DFT results

We ran rev-vdW-DF2 on the reaction Ru(CH2CHCH2)2(cod)* → Ru(cyclo[CCH2CH2CHCHCH2CH2CH])(CH2CHCH2)2* + H* on Ru(0001) precovered with 1.9 CH2CHCH2 per nm² (1.59 nm² cell, cod: 1,5-cyclooctadiene) (remark: this method missed its lab check on clean surfaces' barriers; the barrier may be too high, as the path starts above the reactants' lowest state; any barrier to entering the layer is left out) and found that its ETS relative to the gas-phase reactant is 0.02 eV.
When polar orthorhombic (Pca21) ZrO2 ((011) film at -2% biaxial strain, uniform polarization reversal with oxygen crossing the cation planes, through Pbcm) is calculated with HSE06 on r2SCAN+rVV10 geometries, the calculated band gap Eg (at the transition state) is 5.67 eV.
We ran DD-r2SCAN on Mg on Al's site next to Y on Al's site in wurtzite AlN (space group P63mc) (in its lowest form at each charge) (remark: not checked against measurements) and found that its lowest principal value of the elastic dipole tensor for q = +1, EF = E_VBM (positive = expansive) is 20.9 eV, its elastic dipole P_mid (intermediate eigenvalue, positive for outward expansion of the crystal), charge +1, EF = VBM is 23.3 eV and its highest principal component of the elastic dipole tensor, P_max (charge state +1, Fermi level at the valence band maximum, positive for expansion of the host) is 25.4 eV.
When the transition state for diffusion of F into the Al-terminated θ-CuAl2(001) surface (F coverage 1.4 atoms/nm², between the most stable subsurface sites at depths of up to 2.15 Å and 2.15–5 Å) is calculated with rev-vdW-DF2, the Δr_max (host atoms) is 0.64 Å and the host-lattice strain energy is 0.99 eV.
We ran r2SCAN+rVV10 on the band of the bend of CH bonded to two C (mixed with the C-C stretch of CH bonded to two C; the 2nd highest in wavenumber of 9 such; one mode per cell) at the reacting site after the step N-H* + SiPh(OMe)3 → N-SiPh(OMe)2* + MeOH on β-Si3N4(0001) (NH2: 6.0 nm⁻², NH: 6.0 nm⁻²) (1.5 nm² surface cell) (remark: the product may have lower forms) and found that its assigned motion's contribution to the vibrational band is 62 %.
When iron incorporated on the silicon sublattice (Fe(Si)) in 3C-SiC (space group F-43m) (N↑ − N↓ equivalent to 3 μB at q = +1 and 4 μB at q = 0) is calculated with DD-r2SCAN (remark: such values missed their lab check), the reorganization energy in charge state +1, from the optimized geometry of charge state 0 is 0.27 eV, the Huang–Rhys factor S for relaxation in charge state +1 from the geometry of charge state 0 is 4.1, the effective vibrational quantum ħΩ at charge +1 along the generalized coordinate Q between charge states +1 and 0 is 56 meV, the reorganization energy in charge state 0, from the optimized geometry of charge state +1 is 0.31 eV, the Huang–Rhys factor S for relaxation in charge state 0 from the geometry of charge state +1 is 4.3 and the effective vibrational quantum ħΩ at charge 0 along the generalized coordinate Q between charge states +1 and 0 is 62 meV.
We ran rev-vdW-DF2 on the reaction ScCp2Cl* → ScCpCl* + (Cp)* on Al/Sc-terminated Al3Sc(111) precovered with 10.3 H per nm² (supercell area of 2.03 nm²) (remark: this method missed its lab check on clean surfaces' barriers; DFT didn't follow the whole path) and found that its intrinsic activation energy of the surface step, from the adsorbed reactant is 1.02 eV.
When an O atom (bonded to 3 In and 1 Ga; 2.89 Å from the defect) at interstitial H (charge -1; as a hydroxyl; nearest metals Ga at 2.6 Å, In at 2.7 Å, In at 2.9 Å, In at 2.9 Å and Ga at 2.9 Å) in amorphous In-Ga mixed oxide with a molar In-to-Ga ratio of 1:1 is calculated with r²SCAN (remark: such values missed their lab check; a learned potential made the glass; metals trap two of the electrons, and in HSE06 such forms are almost never as stable as charge +1), the ¹⁷O NMR quadrupolar coupling parameter C_Q is 3.22 MHz and the asymmetry parameter η of the electric field gradient tensor is 0.09.
We ran HSE06 on r2SCAN geometries on an O atom (bonded to 2 Ga and 1 Zn; 3.16 Å from the defect) at interstitial H (charge +1; as a hydroxyl; nearest metals Zn at 2.5 Å, In at 2.7 Å, Zn at 2.7 Å, In at 2.8 Å and Ga at 3.1 Å) in amorphous In-Ga-Zn oxide (In:Ga:Zn = 2:3:1) (remark: such values missed their lab check; a learned potential made the glass; includes a lasting rearrangement of the glass) and found that its ¹⁷O NMR quadrupolar coupling parameter C_Q is 4.68 MHz.
When Pd migration by the vacancy mechanism in ZrN (space group Fm-3m) (on N's site, paired with a vacancy of N) is calculated with PBEsol on r2SCAN geometries (remark: the same calculation in r2SCAN missed its lab check), the Ea for diffusion at constant cv is 3.37 eV.
We ran ωB97M-V/SMD//B3LYP-D4 with no outer waters on [Pt(C10H12N2O8)]²⁻(aq) (square planar, singlet, ligand bound by 2 amine N and 2 carboxyl O; ligand, in any protonation state: ethylenediaminetetraacetate) and found that its Pt–N(amino) WBI is 0.45, its minimum Wiberg bond order between Pt and a carboxyl O of the ligand is 0.34 and its highest Pt–O(carboxyl) Wiberg bond order is 0.35.
We ran r²SCAN on an O atom (bonded to 2 In and 1 Zn; 3.21 Å from the defect) at an O vacancy (charge +2; the missing O was bonded to 3 In; nearest metals In at 2.3 Å, In at 2.5 Å, In at 3.0 Å, In at 3.6 Å and In at 3.7 Å) in amorphous In-Zn mixed oxide with a molar In-to-Zn ratio of 5:1 (remark: such values missed their lab check; a learned potential made the glass; includes a lasting rearrangement of the glass) and found that its ¹⁷O NMR quadrupolar coupling parameter C_Q is 3.76 MHz and its asymmetry parameter η of the electric field gradient tensor is 0.50.